According to r2SCAN+SOC, the trigonal Pb2MgS3(11-20) surface (No. 164) (12.0 Å slab) (remark: doubtful: it includes the strain energy of another functional's geometry) has a surface energy of 0.32 J/m2.
According to MS0, the cubic AuPtScMg(110) surface (No. 216) (9.2 Å slab) (remark: doubtful: it includes the strain energy of another functional's geometry) has a surface energy of 1.28 J/m2.
According to PBEsol+D3(BJ), the (11-20) surface of CdZn2STe2 (P3m1) (8.5 Å film) (remark: doubtful: it includes the strain energy of another functional's geometry) has a surface energy of 0.59 J/m2.
According to r2SCAN, the rhombohedral GaHf2N(11-20) surface (No. 166) (9.5 Å slab) has a surface energy of 1.98 J/m2.
At the HSE06 level, the monoclinic Sc2Sr2O5(010) surface (No. 12) (6.2 Å slab) shows a surface energy of 0.95 J/m2.
According to EAM (force field), the tetragonal W4Ti(110) surface (No. 87) (10.0 Å slab) has a surface energy of 3.17 J/m2.
At the LDA level, the tetragonal ordered MgIn0.75Ga0.25(110) surface (No. 123) (6.8 Å slab) (remark: doubtful: it includes the strain energy of another functional's geometry) shows a surface energy of 0.73 J/m2.
At the PET-OMat-S (machine-learned potential) level, the cubic Pb3Yb(111) surface (No. 221) (8.3 Å slab) shows a surface energy of 0.33 J/m2.
According to PBEsol, the cubic PbPo(001) surface (No. 225) (16.4 Å slab) has a surface energy of 0.23 J/m2.
According to SG4, the tetragonal Pd8W(110) surface (No. 139) (11.6 Å slab) (remark: doubtful: it includes the strain energy of another functional's geometry) has a surface energy of 1.78 J/m2.
According to SG4, the orthorhombic PdSrBa2(010) surface (No. 71) (6.1 Å slab) (remark: doubtful: it includes the strain energy of another functional's geometry) has a surface energy of 0.39 J/m2.
According to PBEsol, the tetragonal IrTi2(100) surface (No. 139) (7.6 Å slab) has a surface energy of 2.94 J/m2.
According to PBEsol, the (11-20) surface of K2CuCoH6 (P-3m1) (8.3 Å film) has a surface energy of 0.41 J/m2.
According to WC, the monoclinic Al4Ni2Co(100) surface (No. 12) (4.4 Å slab) (remark: doubtful: it includes the strain energy of another functional's geometry) has a surface energy of 1.76 J/m2.
At the r2SCAN level, the NiAs-type CoS(10-10) surface (No. 194) (11.4 Å slab) shows a surface energy of 0.70 J/m2.
At the SevenNet-l3i5 (machine-learned potential) level, the tetragonal Co5BSi2(101) surface (No. 140) (5.8 Å slab) shows a surface energy of 1.91 J/m2.
At the HSE06 level, the (100) surface of Sc2Cu2In (P4/mbm) (14.3 Å film) (remark: doubtful: it includes the strain energy of another functional's geometry) shows a surface energy of 1.50 J/m2.
At the r2SCAN level, the orthorhombic ZrSrSe3(010) surface (No. 62) (7.9 Å slab) shows a surface energy of 0.57 J/m2.
According to PBEsol, the rhombohedral Ga2Zn2SrBa2(11-20) surface (No. 166) (6.7 Å slab) has a surface energy of 0.67 J/m2.
At the r2SCAN level, the tetragonal GaNa3I4(100) surface (No. 139) (12.8 Å slab) shows a surface energy of 0.12 J/m2.
At the r2SCAN+D3(BJ) level, the beta-Cu4Ti(100) surface (8.9 Å slab) shows a surface energy of 2.48 J/m2.
According to HSE06, the trigonal W7V2(10-10) surface (No. 164) (3.8 Å slab) (remark: doubtful: it includes the strain energy of another functional's geometry) has a surface energy of 3.65 J/m2.
At the vdW-DF-C09 level, the (11-20) surface of CaLa2P (R-3m) (8.0 Å film) (remark: doubtful: it includes the strain energy of another functional's geometry) shows a surface energy of 1.02 J/m2.
At the r2SCAN+rVV10+SOC level, the tetragonal ordered Hf0.75Zr0.25C(110) surface (No. 123) (11.6 Å slab) (remark: doubtful: it includes the strain energy of another functional's geometry) shows a surface energy of 2.13 J/m2.